{"compound": "adsorbed HF on alpha-quartz SiO2(0001), 9.7 geminal SiOH/nm²", "system": "molecular adsorption, coverage 0.70 nm⁻²", "method": "r2SCAN+rVV10", "remark": "this method missed its lab check", "adsorption energy (negative if bound) [eV]": -0.58}
{"compound": "EtSH adsorbed on β-Si3N4(0001) with 6.0 NH2 and 6.0 NH per nm²", "system": "molecular adsorption, coverage 0.67 nm⁻²", "method": "ωB97M-V//r2SCAN+rVV10", "remark": "not checked against measurements", "adsorption energy (negative if bound) [eV]": -0.45}
{"compound": "CH3C(O)CHCCH2 adsorbed on IrAl(110) exposing both Al and Ir atoms", "method": "r2SCAN+rVV10//rev-vdW-DF2", "remark": "the same calculation in rev-vdW-DF2 missed its lab check", "adsorption energy (negative if bound) [eV]": -3.01, "formation energy (against CH4(g), H2O(g) and H2(g)) [eV]": 5.11}
{"compound": "HfCl4 adsorbed on bare Ru(0001)", "system": "coverage 0.99 per nm², intact", "method": "RPA@PBEsol//r2SCAN+rVV10", "remark": "not checked against measurements", "adsorption energy (negative if bound) [eV]": -2.38}
{"compound": "C6H6 on Si-terminated Mo5Si3(110)", "method": "rev-vdW-DF2", "remark": "this method missed its lab check", "adsorption energy (negative if bound) [eV]": -0.53, "formation energy (against CH4(g) and H2(g)) [eV]": 5.83}
{"compound": "SiMe4 adsorbed on Si0.5Ge0.5(100)-(2×1), with one H on each dimer atom", "system": "molecular adsorption, coverage 0.82 nm⁻²", "method": "r2SCAN+rVV10", "remark": "not checked against measurements; one random arrangement of the alloy", "adsorption energy (negative if bound) [eV]": -0.30}
{"compound": "Al(N(CH3)2)Cl2 adsorbed on Al-terminated RuAl(100)", "method": "r2SCAN+rVV10//rev-vdW-DF2", "remark": "the same calculation in rev-vdW-DF2 missed its lab check", "adsorption energy (negative if bound) [eV]": -3.06, "formation energy (against Al(s), CH4(g), NH3(g), HCl(g) and H2(g)) [eV]": -3.43}
{"compound": "MgCp2 adsorbed on hydroxylated anatase TiO2(001), with 4.7 terminal OH per nm²", "system": "molecular adsorption, coverage 0.78 nm⁻²", "method": "rev-vdW-DF2//r2SCAN+rVV10", "remark": "not checked against measurements; partly dissociated, with a bond stretched by over 18%; the real surface's reconstruction is left out", "adsorption energy (negative if bound) [eV]": -0.61}
{"compound": "PH3 adsorbed on GaN(0001) with NH2 on 3/4 of the top Ga atoms and NH3 on the remaining 1/4", "system": "molecular adsorption, coverage 0.95 nm⁻²", "method": "r2SCAN+rVV10", "remark": "not checked against measurements; the slab has an unscreened polarization field", "adsorption energy (negative if bound) [eV]": -0.23}
{"compound": "HfF4 adsorbed on W(110), with half a layer of O in threefold hollows (2×1)", "system": "coverage 0.88 per nm², intact", "method": "r2SCAN+rVV10", "remark": "not checked against measurements", "adsorption energy (negative if bound) [eV]": -1.68}
{"compound": "HNMe2 adsorbed on amorphous Al2O3 with 7.2 OH per nm²", "system": "molecular adsorption, coverage 0.90 nm⁻²", "method": "RPA@PBEsol//r2SCAN+rVV10", "remark": "not checked against measurements; one small patch, and a learned potential made the glass; the surface is metastable, as it has a lower form", "adsorption energy (negative if bound) [eV]": -1.33}
{"compound": "SiMe3(OMe) adsorbed on fluorinated monoclinic HfO2(-111), with 18.3 F per nm²", "system": "molecular adsorption, coverage 0.76 nm⁻²", "method": "RPBE-D3//r2SCAN+rVV10", "remark": "not checked against measurements; the surface is metastable, as it has a lower form; a bond of the surface opens", "adsorption energy (negative if bound) [eV]": -1.14}
{"compound": "MoCl4* on the Si-terminated hexagonal MoSi2(10-11) surface", "method": "optB88-vdW//rev-vdW-DF2", "remark": "the same calculation in rev-vdW-DF2 missed its lab check; the surface itself rearranges; some starts fell apart, so it may be short-lived", "adsorption energy (negative if bound) [eV]": -2.44, "formation energy (against Mo(s), HCl(g) and H2(g)) [eV]": -3.24}
{"compound": "CO2 on hydroxylated bixbyite Y2O3(111) with 3.1 bridging OH per nm²", "system": "molecular adsorption, coverage 0.52 nm⁻²", "method": "RPBE-D3//r2SCAN+rVV10", "remark": "not checked against measurements", "adsorption energy (negative if bound) [eV]": -1.02}
{"compound": "SiH3Cl adsorbed on Si-terminated NiSi2(111) precovered with 3.3 (EtCp) per nm²", "system": "1.54 nm² cell", "method": "rev-vdW-DF2", "remark": "this method missed its lab check on clean surfaces; the layer has a lower arrangement that the search missed; the search may have missed a lower arrangement of the layer", "adsorption energy (negative if bound) [eV]": -0.33}
{"compound": "acetic acid adsorbed on Si(100)-(2×1), with one NH2 and one H on each dimer, and every NH2 on the same side of the row", "system": "coverage 0.85 per nm², intact", "method": "HSE06-D3//r2SCAN+rVV10", "remark": "not checked against measurements; at best metastable, as a reacted form is lower in r2SCAN+rVV10", "adsorption energy (negative if bound) [eV]": -0.73}
{"compound": "AsH3 on an initially clean, non-crystalline InGaZnO4 surface", "system": "molecular adsorption, coverage 0.86 nm⁻²", "method": "ωB97M-V//r2SCAN+rVV10", "remark": "not checked against measurements; one small patch, and a learned potential made the glass", "adsorption energy (negative if bound) [eV]": -0.97}
{"compound": "(1,5-cyclooctadiene)(ethylcyclopentadienyl)iridium adsorbed on bare Cu(111)", "system": "molecular adsorption, coverage 0.67 nm⁻²", "method": "rev-vdW-DF2", "remark": "the same calculation in r2SCAN+rVV10 missed its lab check", "adsorption energy (negative if bound) [eV]": -0.93}
{"compound": "N2H4 adsorbed on Mo(110) already carrying 8.0 O adatoms per square nanometre", "system": "lateral cell area: 1.12 nm²", "method": "rev-vdW-DF2", "remark": "this method missed its lab check on clean surfaces", "adsorption energy (negative if bound) [eV]": -1.75, "change in adsorption energy from the clean surface (positive if weaker) [eV]": -0.02}
{"compound": "Ti(N(CH3)2)4 adsorbed on Si-terminated TiSi(210) (axes b < c < a)", "method": "optB88-vdW//rev-vdW-DF2", "remark": "the same calculation in rev-vdW-DF2 missed its lab check; some starts fell apart, so it may be short-lived", "adsorption energy (negative if bound) [eV]": -2.05, "formation energy (against Ti(s), CH4(g), NH3(g) and H2(g)) [eV]": 3.41}
{"compound": "Hf(OtBu)4 adsorbed on bare β-Mo2N(001)", "system": "coverage 0.69 per nm², intact", "method": "r2SCAN+rVV10", "remark": "this method missed its lab check; the surface is metastable, as it has a lower form", "adsorption energy (negative if bound) [eV]": -4.57}
{"compound": "SiH3I adsorbed on the Si-terminated C54 TiSi2(111) surface", "method": "r2SCAN+rVV10//rev-vdW-DF2", "remark": "the same calculation in rev-vdW-DF2 missed its lab check; a pose with a barely broken bond is lower; some starts fell apart, so it may be short-lived", "adsorption energy (negative if bound) [eV]": -0.36, "formation energy (against SiH4(g), HI(g) and H2(g)) [eV]": -1.05}
{"compound": "CH3CHNCH3 adsorbed on Al-terminated θ-CuAl2(001)", "method": "r2SCAN+rVV10//rev-vdW-DF2", "remark": "the same calculation in rev-vdW-DF2 missed its lab check", "adsorption energy (negative if bound) [eV]": -2.42, "formation energy (against CH4(g), NH3(g) and H2(g)) [eV]": 1.49}
{"compound": "H2S on unpassivated ZrN(100)", "system": "molecular adsorption, coverage 0.73 nm⁻²", "method": "r2SCAN+rVV10", "remark": "this method missed its lab check; the program warned about an electronic state; at best metastable, as a reacted form is lower in r2SCAN+rVV10", "adsorption energy (negative if bound) [eV]": -0.67}
{"compound": "Co(CO)3(NO) on clean Rh(111)", "system": "molecular adsorption, coverage 1.01 nm⁻²", "method": "vdW-DF2", "remark": "the same calculation in r2SCAN+rVV10 missed its lab check; at best metastable, as a reacted form is lower in r2SCAN+rVV10", "adsorption energy (negative if bound) [eV]": -1.90}
{"compound": "Cl2 on unpassivated InP(110)", "system": "molecular adsorption, coverage 0.68 nm⁻²", "method": "ωB97M-V//r2SCAN+rVV10", "remark": "the same calculation in r2SCAN+rVV10 missed its lab check; at best metastable, as a reacted form is lower in r2SCAN+rVV10", "adsorption energy (negative if bound) [eV]": -0.07}
{"compound": "CH3F on Ru/Si-terminated RuSi(110) (CsCl prototype)", "method": "r2SCAN+rVV10//rev-vdW-DF2", "remark": "the same calculation in rev-vdW-DF2 missed its lab check", "adsorption energy (negative if bound) [eV]": -0.31, "formation energy (against CH4(g), HF(g) and H2(g)) [eV]": 0.89}
{"compound": "GaMe3 adsorbed on AlN(0001), with NH2 on three in four of the top Al atoms and NH3 on the rest", "system": "coverage 1.00 per nm², intact", "method": "HSE06-D3//r2SCAN+rVV10", "remark": "not checked against measurements; the slab has an unscreened polarization field", "adsorption energy (negative if bound) [eV]": -0.83}
{"compound": "atomic Cl adsorbed on Ge(111), with one H on each top Ge atom", "system": "coverage 0.80 per nm²", "method": "HSE06-D3//r2SCAN+rVV10", "remark": "not checked against measurements; at best metastable, as a reacted form is lower in r2SCAN+rVV10; a bond of the surface opens", "adsorption energy (negative if bound) [eV]": -1.38, "adsorption energy (against half a free Cl2 molecule) [eV]": -0.06}
{"compound": "SiMe3(OH) adsorbed on hydroxylated monoclinic ZrO2(-111), with 4.5 bridging OH per nm²", "system": "molecular adsorption, coverage 0.75 nm⁻²", "method": "rev-vdW-DF2//r2SCAN+rVV10", "remark": "not checked against measurements; at best metastable, as a reacted form is lower in r2SCAN+rVV10; a bond of the surface opens", "adsorption energy (negative if bound) [eV]": -1.28}
{"compound": "N2H4 adsorbed on the Ir(111) surface", "method": "r2SCAN+rVV10//rev-vdW-DF2", "remark": "the same calculation in rev-vdW-DF2 missed its lab check", "adsorption energy (negative if bound) [eV]": -1.99, "formation energy (against NH3(g) and H2(g)) [eV]": 0.06}
{"compound": "AlH3(N(CH3)3) adsorbed on Al/Ni-terminated NiAl(110) precovered with 22.4 Ni per nm²", "system": "lateral cell area: 0.94 nm²", "method": "RPBE//rev-vdW-DF2", "remark": "the same calculation in rev-vdW-DF2 missed its lab check on clean surfaces; a bond is so stretched that an adsorbate may be little more than its pieces; an adsorbed state may be short-lived; it may split as it lands", "adsorption energy (negative if bound) [eV]": -1.99, "change in adsorption energy from the clean surface (positive if weaker) [eV]": -0.93}